Computed values

| compound | symmetry | system | method | remark | result |
|---|---|---|---|---|---|
| GeLiS$_3$Sc | P2$_1$/m, monoclinic | - | r²SCAN+rVV10 | - | m$_h$ at 2° to [001] 1.0 m₀; m*$_h$,b 1.1 m₀; m$_h$* (2° from a*) 10 m₀ |
| La3RhZn | Fmmm | - | DFT-r2SCAN | - | electric field gradient (EFG) V$_{zz}$ at rhodium nuclei 3.46 ×10²¹ V/m²; η of the EFG at Rh 0.76; electric field gradient (EFG) V$_{zz}$ at zinc nuclei -0.91 ×10²¹ V/m²; η of the EFG at Zn 0.87; magnitude of e²qQ/h at the Zn site 2.70 MHz; Zn NQR frequency ν$_{NQR}$ (highest line) 0.728 MHz |
| PbCl2-type BaBrCl | Pnma | - | r²SCAN+rVV10 | - | closest Ba–Cl contact distance 3.15 Å; closest Ba–Br contact distance 3.20 Å |
| monoclinic palladium copper boride (Pd$_4$Cu$_2$B) | C2/m | - | DFT-r2SCAN | - | ε″ (interband, 3 eV) 8.6; ε″ (interband, 5 eV) 5.7 |
| Au$_2$Ge$_3$ | P6$_3$/mmc, hexagonal | - | DFT-r2SCAN | - | avg. Bader charge (Au) -0.65 e; avg. Bader charge (Ge) 0.43 e |
| Ba2Ag3Al | Fmmm | - | DFT-r2SCAN | - | magnetic moment on the aluminum atom 0.07 Bohr magnetons |
| CsDy(C$_2$O$_4$)(SO$_4$)·H$_2$O | P2$_1$/c, monoclinic | - | r²SCAN+rVV10 shifted to the HSE06 gap | 4f levels left out | absorption threshold for vertical transitions at α = 1 μm⁻¹ 5.34 eV; computed offset of the absorption onset above the band gap 0.09 eV; absorption threshold for vertical transitions at α = 10 μm⁻¹ 6.70 eV; direct optical absorption coefficient α at λ = 589 nm 0.00 per μm; ideal solar cell efficiency η (thickness L = 0.5 μm, direct absorption) 0.0 % |
| Cl$_4$HV | C2/c, monoclinic | - | DFT-HSE06 | - | computed smallest direct gap 2.79 eV |
| Ba$_3$IrO$_9$RuYb | P6$_3$mc, hexagonal | 99Ru Mössbauer spectrum | DFT-r2SCAN | - | Ru Mössbauer shift δ (w.r.t. Ru metal) 0.01 mm/s; quadrupolar coupling constant at the Ru nucleus 0.19 mm/s; electric field gradient (EFG) V$_{zz}$ at ruthenium nuclei 2.42 ×10²¹ V/m²; η of the EFG at Ru 0.54 |
| BaBr$_6$InK | P-31c, trigonal | - | r²SCAN+rVV10 | - | convex hull distance ΔE$_{hull}$ 65 meV/atom; cohesive energy of the solid 3.31 eV per atom; mass per unit volume 3.85 g/cm^3 |
| ScWSi | Pnma | - | DFT-r2SCAN | - | partial DOS of Sc 3d states at E$_F$ per eV and Sc atom 0.51; partial DOS of W 5d states at E$_F$ per eV and W atom 0.54; partial DOS of Si 3p states at E$_F$ per eV and Si atom 0.085 |
| O$_2$SSm$_2$ | P-3m1, trigonal | - | GW (G₀W₀@r²SCAN) | 4f levels left out | computed smallest direct gap 5.02 eV; Z(VBM) 0.79; QP renormalization factor Z$_{CBM}$ 0.83 |
| MnP4O12 | Pbcn | - | r²SCAN+U | - | formation enthalpy -2.22 eV per atom |
| C8H6O3W | P21/c | - | r²SCAN+rVV10 | - | closest H–C contact distance 1.08 Å; closest C–O contact distance 1.16 Å; closest W–H contact distance 1.73 Å |
| Ca$_2$Ge$_3$MgNi$_4$ | P-4m2, tetragonal | - | DFT-r2SCAN | - | closest Ni–Ge contact distance 2.34 Å; closest Mg–Ni contact distance 2.48 Å; closest Ca–Ni contact distance 3.11 Å |
| C$_{12}$H$_{36}$Br$_2$P$_4$Tc | I-42m, tetragonal | - | r²SCAN+rVV10 | - | magnetic moment on the technetium atom 0.65 Bohr magnetons; magnetic moment on the bromine atom 0.03 Bohr magnetons |